Calculated properties

Q: What does DFT (r2SCAN) give for a H interstitial in zinc-blende GaP?
A: The nearest-neighbour H–P distance, charge state +1 is 1.40 Å and the nearest-neighbour H–Ga distance, charge state -1 is 1.70 Å.